{"compound": "amorphous HfO2 with 6.7 OH/nm²", "system": "dimethylbis(methylcyclopentadienyl)hafnium adsorbed on a full inhibitor layer of acetic acid (bound by AcOH + OH* → C2H3O2* + H2O; 6.7 per nm²), less one molecule per cell,, 1.19 nm² cell", "method": "transition-state theory on optB88-vdW//r2SCAN+rVV10", "remark": "not checked against measurements; one patch of a glass that a learned potential made; with estimated vibrations", "molecular desorption activation energy from the local Arrhenius slope at 250 °C [eV]": 0.93, "log10 k_des (k_des in s⁻¹) for desorption of the intact molecule at 150 °C": 7.3, "log10 k_des (k_des in s⁻¹) for desorption of the intact molecule at 250 °C": 9.4, "log10 k_des (k_des in s⁻¹) for desorption of the intact molecule at 350 °C": 10.8}
{"compound": "InGaZnO4 (amorphous, quench rate = 3 K/ps)", "system": "O atom (neighbours Ga at 1.94 Å (which has 5 O), Ga at 1.99 Å (5 O), In at 2.24 Å (5 O), In at 2.30 Å (6 O); 1.74 Å from the defect) at an O vacancy (charge +2; the missing O was bonded to 3 Ga; nearest metals Ga at 1.7 Å, Ga at 2.1 Å, Ga at 2.7 Å, Ga at 2.7 Å and In at 3.3 Å), 1 eV broadening, energy scale calibrated to ZnO's measured peak", "method": "r2SCAN with half a core hole", "remark": "not checked against measurements; a learned potential made the glass; includes a lasting rearrangement of the glass", "cross section at the 1st of 2 maxima in the O K-edge NEXAFS spectrum [Mb]": 1.23, "O K-edge absorption cross section at the 2nd of 2 peaks [Mb]": 0.99}
{"compound": "Cu-doped stepped Ru(10-15) (one dopant atom on the Ru site 3.9 Å below the surface)", "method": "BEEF-vdW on rescaled rev-vdW-DF2 geometries", "remark": "the same calculation in rev-vdW-DF2 missed its lab check on pure metals", "E_sub (Cu replacing Ru, solid Cu and Ru as references) [eV]": 0.81}
{"compound": "α-cristobalite SiO2(101) surface with 4.9 single silanol groups per nm²", "system": "surface O atom (bonded to H, and to C of the adsorbate; accepting an H bond from O, donating an H bond to O; 1.0 Å above the adsorbate-free surface's top heavy atom) beside reacted HCHO (turned into CH3O2 (with OH from the slab, on Si)), coverage 0.61 per nm²", "method": "r2SCAN+rVV10", "remark": "other products may be lower", "d_O-H [Å]": 0.97, "O–C bond length to the adsorbate [Å]": 1.40, "hydrogen-bond distance from the donated H to the O acceptor [Å]": 1.86, "H···A contact length of the accepted hydrogen bond (D = O) [Å]": 1.83}
{"compound": "diamond cubic Si", "space_group": "Fd-3m", "system": "substitutional Mn impurity (Mn_Si), in its lowest form at each charge", "method": "r2SCAN", "Ω_rel at q = 0 [Å³]": 2.9, "lower bound over defect orientations of the formation energy change per unit tensile biaxial strain in the (001) plane, defect charge 0 [meV/%]": -65, "biaxial strain coefficient of the defect formation energy ((001) plane, tensile positive), highest value over all orientations, charge state 0 [meV/%]": 63, "dE_f/dε for uniaxial stress ∥ [110] (ε > 0 in tension, q = 0, min. over orientations) [meV/%]": -31, "strain derivative of the defect formation energy for uniaxial stress along [110] (tensile strain positive), charge state 0, maximum over defect orientations [meV/%]": 29}